Compound & Space group & System & Functional & Remark & Result \\
\hline
Ag2SbS3 & Imm2 & - & r2SCAN+rVV10 & metallic, and in good metals electrons carry most of the heat & bulk over shear modulus 4.15; longitudinal sound speed 2.87 km/s; transverse sound speed 1.23 km/s; mean sound speed 1.39 km/s; Debye temperature 145 K; minimum lattice thermal conductivity 0.37 W/(m K) \\
rhombohedral CaLaON & R3m, no. 160 & - & hybrid DFT (HSE06) & - & computed band gap 2.90 eV \\
Ag2GaAl3 & P63/mmc & - & DFT (r2SCAN) & - & states at the Fermi level 0.26 per eV per atom \\
Mg2Ni2Al & C2/c & - & DFT (r2SCAN) & - & colour CIELAB (L*) 81; colour CIELAB (a*) 0.00; colour CIELAB (b*) 3; colour CIELAB (C*) 3 \\
monoclinic Cs2CeY2S6 & C2/m, no. 12 & - & r2SCAN+rVV10 shifted to the HSE06 gap & - & refractive index at long wavelengths 2.15; electronic permittivity 4.62; refractive index at 589 nm 2.29; birefringence at long wavelengths 0.157; birefringence at 589 nm 0.237; onset of direct absorption at 1 per μm 2.75 eV \\
monoclinic V3O4F2 & Pc, no. 7 & - & r2SCAN+U & - & elastic constant (C11) 223 GPa; elastic constant (C12) 149 GPa; elastic constant (C13) 131 GPa; elastic constant (C22) 236 GPa; elastic constant (C23) 139 GPa; elastic constant (C33) 359 GPa \\
monoclinic Rb3InNp2S6 & C2/m, no. 12 & - & hybrid DFT (HSE06) & - & computed band gap 1.10 eV \\
cubic NdCu4Ag & F-43m, no. 216 & - & DFT (r2SCAN) & - & volume 15.4 Å³/atom \\
orthorhombic BaLuCo4O7 & Pna2_1, no. 33 & - & r2SCAN+U & - & electron mass (along a) 17 m_e; electron mass (along b) 21 m_e; electron mass (along c) 25 m_e \\
tetragonal AgHg2AlTe4 & I-42m, no. 121 & - & r2SCAN+rVV10 & - & mean electron mass 0.07 m_e \\
monoclinic Tl3MnSb2Se6 & C2/m, no. 12 & - & r2SCAN+rVV10 & - & energy of formation -0.47 eV/atom \\
monoclinic CsSbCl4 & C2/m, no. 12 & - & r2SCAN+rVV10 & - & quadrupole coupling size (Sb) 185 MHz; highest NQR line (Sb) 55.5 MHz \\
hexagonal Co4NiPt & P6/mmm, no. 191 & - & DFT (r2SCAN) & - & nearest neighbours (Co–Co) 2.33 Å; nearest neighbours (Ni–Pt) 2.49 Å \\
CoRhIr6 & P4/mmm & - & DFT (r2SCAN) & - & electrons per atom (filled shells, Co 3d) 7.6; band centre from the Fermi level (filled shells, Co 3d) -2.88 eV; electrons per atom (filled shells, Rh 4d) 8.1; band centre from the Fermi level (filled shells, Rh 4d) -3.71 eV; electrons per atom (filled shells, Ir 5d) 7.9; band centre from the Fermi level (filled shells, Ir 5d) -3.76 eV \\
rhombohedral Sb16Se3 & R-3m, no. 166 & 121Sb Mössbauer spectroscopy & r2SCAN+rVV10 & - & mean isomer shift against InSb -3.20 mm/s \\
orthorhombic NaLiCdBr4 & Imma, no. 74 & - & r2SCAN+rVV10 & - & electron mass (along b) 0.35 m_e; electron mass (along a) 0.37 m_e; electron mass (along c) 0.39 m_e \\